Simulation summary

[PBEsol] ZB gallium monoarsenide: HV (empirical estimate) = 6.528 GPa, vL (polycrystal) = 4.894 km s⁻¹, polycrystalline shear wave velocity = 2.856 km s⁻¹, elastic Debye temperature θD = 333.3 K [experimental value: Knoop hardness = 731 kgf/mm² (298 K), longitudinal speed of sound = 5150 m/s, or 5.15 km/s, transverse speed of sound = 3.35 km/s (300 K), Debye temperature = 345 K]
[PBE] zinc-blende gallium(III) antimonide in #216: HV (empirical estimate) = 4.327 GPa, vL (polycrystal) = 3.956 km s⁻¹, polycrystalline shear wave velocity = 2.325 km s⁻¹, elastic Debye temperature θD = 246.9 K [experimental value: hardness = 450 kgf/mm² (zincblende), longitudinal speed of sound = 4.3 km/s, transverse speed of sound = 2.52 km/s, Debye temperature = 266 K (zincblende, 300 K)]
[PBE] zinc-blende gallium monophosphide: HV (empirical estimate) = 7.732 GPa, vL (polycrystal) = 6.008 km s⁻¹, polycrystalline shear wave velocity = 3.572 km s⁻¹, elastic Debye temperature θD = 427.9 K [experimental value: hardness = 940 kgf/mm² (zincblende), longitudinal speed of sound = 6.33 km/s, transverse speed of sound = 3.75 km/s, Debye temperature = 450 K (zincblende, 0 K)]